Within DFT-r2SCAN, rhombohedral TiScN2 in R-3m, no. 166 is found to have a ħω_p of 5.69 eV, a r.m.s. Fermi speed of 6.23 ×10⁵ m/s, a bulk resistivity × electron mean free path of 9.88 ×10⁻¹⁶ Ω m², a minimum plasma energy ħω_p of 5.59 eV, a largest intraband plasma frequency of 5.74 eV and a resistivity scaling figure of merit ρλ for the best axis of 9.87 ×10⁻¹⁶ Ω m². orthorhombic InCa6Si2 in Immm, no. 71 was studied in DFT-r2SCAN, where its ħω_p equals 2.03 eV, its r.m.s. Fermi speed equals 3.13 ×10⁵ m/s, its bulk resistivity × electron mean free path equals 54.4 ×10⁻¹⁶ Ω m², its minimum plasma energy ħω_p equals 0.94 eV, its largest intraband plasma frequency equals 3.18 eV and its resistivity scaling figure of merit ρλ for the best axis equals 33.0 ×10⁻¹⁶ Ω m². monoclinic ZrHfC in C2/m, no. 12 was studied in DFT-r2SCAN, where its ħω_p equals 3.85 eV, its r.m.s. Fermi speed equals 4.05 ×10⁵ m/s, its bulk resistivity × electron mean free path equals 14.6 ×10⁻¹⁶ Ω m², its minimum plasma energy ħω_p equals 3.11 eV, its largest intraband plasma frequency equals 4.24 eV and its resistivity scaling figure of merit ρλ for the best axis equals 12.4 ×10⁻¹⁶ Ω m². Within DFT-r2SCAN, CaFeRuGe2 in I-4m2 is found to have a ħω_p of 3.51 eV, a r.m.s. Fermi speed of 4.65 ×10⁵ m/s, a bulk resistivity × electron mean free path of 19.7 ×10⁻¹⁶ Ω m², a minimum plasma energy ħω_p of 3.41 eV, a largest intraband plasma frequency of 3.56 eV and a resistivity scaling figure of merit ρλ for the best axis of 17.9 ×10⁻¹⁶ Ω m². orthorhombic BiInAg6 in Pmm2, no. 25 was studied in DFT-r2SCAN, where its ħω_p equals 5.64 eV, its r.m.s. Fermi speed equals 9.19 ×10⁵ m/s, its bulk resistivity × electron mean free path equals 15.2 ×10⁻¹⁶ Ω m², its minimum plasma energy ħω_p equals 5.10 eV, its largest intraband plasma frequency equals 6.37 eV and its resistivity scaling figure of merit ρλ for the best axis equals 13.0 ×10⁻¹⁶ Ω m². MgCuAu14 in P4/mmm was studied in DFT-r2SCAN, where its ħω_p equals 7.37 eV, its r.m.s. Fermi speed equals 11.2 ×10⁵ m/s, its bulk resistivity × electron mean free path equals 10.5 ×10⁻¹⁶ Ω m², its minimum plasma energy ħω_p equals 7.34 eV, its largest intraband plasma frequency equals 7.38 eV and its resistivity scaling figure of merit ρλ for the best axis equals 10.4 ×10⁻¹⁶ Ω m². Within DFT-r2SCAN, monoclinic Pt2Ni8Sb in C2/m, no. 12 is found to have a ħω_p of 3.96 eV, a r.m.s. Fermi speed of 2.44 ×10⁵ m/s, a bulk resistivity × electron mean free path of 10.8 ×10⁻¹⁶ Ω m², a minimum plasma energy ħω_p of 3.81 eV, a largest intraband plasma frequency of 4.13 eV and a resistivity scaling figure of merit ρλ for the best axis of 9.27 ×10⁻¹⁶ Ω m². hexagonal Cu10Ge3 in P63, no. 173 was studied in DFT-r2SCAN, where its ħω_p equals 5.26 eV, its r.m.s. Fermi speed equals 8.08 ×10⁵ m/s, its bulk resistivity × electron mean free path equals 15.0 ×10⁻¹⁶ Ω m², its minimum plasma energy ħω_p equals 5.04 eV, its largest intraband plasma frequency equals 5.37 eV and its resistivity scaling figure of merit ρλ for the best axis equals 14.8 ×10⁻¹⁶ Ω m². tetragonal IrMnYSi2 in I-4m2, no. 119 was studied in DFT-r2SCAN, where its ħω_p equals 2.44 eV, its r.m.s. Fermi speed equals 3.45 ×10⁵ m/s, its bulk resistivity × electron mean free path equals 30.9 ×10⁻¹⁶ Ω m², its minimum plasma energy ħω_p equals 2.40 eV, its largest intraband plasma frequency equals 2.47 eV and its resistivity scaling figure of merit ρλ for the best axis equals 29.9 ×10⁻¹⁶ Ω m². Within DFT-r2SCAN, monoclinic CrMn2Tl3S6 in C2/m, no. 12 is found to have a ħω_p of 2.15 eV, a r.m.s. Fermi speed of 3.27 ×10⁵ m/s, a bulk resistivity × electron mean free path of 36.9 ×10⁻¹⁶ Ω m², a minimum plasma energy ħω_p of 1.64 eV, a largest intraband plasma frequency of 2.72 eV and a resistivity scaling figure of merit ρλ for the best axis of 24.8 ×10⁻¹⁶ Ω m². Within DFT-r2SCAN, tetragonal Cu4La5P4O4Cl2 in I4/mmm, no. 139 is found to have a ħω_p of 2.09 eV, a r.m.s. Fermi speed of 3.49 ×10⁵ m/s, a bulk resistivity × electron mean free path of 53.7 ×10⁻¹⁶ Ω m², a minimum plasma energy ħω_p of 0.05 eV, a largest intraband plasma frequency of 2.56 eV and a resistivity scaling figure of merit ρλ for the best axis of 35.9 ×10⁻¹⁶ Ω m². Within DFT-r2SCAN, monoclinic SnGa2La8 in C2/m, no. 12 is found to have a ħω_p of 2.08 eV, a r.m.s. Fermi speed of 2.50 ×10⁵ m/s, a bulk resistivity × electron mean free path of 30.4 ×10⁻¹⁶ Ω m², a minimum plasma energy ħω_p of 1.81 eV, a largest intraband plasma frequency of 2.37 eV and a resistivity scaling figure of merit ρλ for the best axis of 23.5 ×10⁻¹⁶ Ω m². Y8Si3SeS4 in R-3m was studied in DFT-r2SCAN, where its ħω_p equals 3.66 eV, its r.m.s. Fermi speed equals 7.31 ×10⁵ m/s, its bulk resistivity × electron mean free path equals 27.0 ×10⁻¹⁶ Ω m², its minimum plasma energy ħω_p equals 3.63 eV, its largest intraband plasma frequency equals 3.67 eV and its resistivity scaling figure of merit ρλ for the best axis equals 26.6 ×10⁻¹⁶ Ω m². Within DFT-r2SCAN, orthorhombic Ga3Ag in Pmm2, no. 25 is found to have a ħω_p of 7.99 eV, a r.m.s. Fermi speed of 12.5 ×10⁵ m/s, a bulk resistivity × electron mean free path of 10.3 ×10⁻¹⁶ Ω m², a minimum plasma energy ħω_p of 6.02 eV, a largest intraband plasma frequency of 9.58 eV and a resistivity scaling figure of merit ρλ for the best axis of 7.47 ×10⁻¹⁶ Ω m². Within DFT-r2SCAN, V3W3B8 in Pmm2 is found to have a ħω_p of 4.19 eV, a r.m.s. Fermi speed of 4.48 ×10⁵ m/s, a bulk resistivity × electron mean free path of 13.8 ×10⁻¹⁶ Ω m², a minimum plasma energy ħω_p of 4.15 eV, a largest intraband plasma frequency of 4.22 eV and a resistivity scaling figure of merit ρλ for the best axis of 13.2 ×10⁻¹⁶ Ω m². tetragonal Ni4Ca2Ge3P in P4mm, no. 99 was studied in DFT-r2SCAN, where its ħω_p equals 4.65 eV, its r.m.s. Fermi speed equals 4.72 ×10⁵ m/s, its bulk resistivity × electron mean free path equals 11.4 ×10⁻¹⁶ Ω m², its minimum plasma energy ħω_p equals 4.52 eV, its largest intraband plasma frequency equals 4.71 eV and its resistivity scaling figure of merit ρλ for the best axis equals 10.3 ×10⁻¹⁶ Ω m².